Computed values

DFT-r2SCAN predicts that the (0 0 1) face of roterbärite (CuPdBiSe3) (slab thickness = 6.7 Å) has a calculated bandgap energy of 0.83 eV.
DFT-PBEsol gives Zn12Si5GeO24 (space group P1) a calculated bandgap energy of 2.69 eV.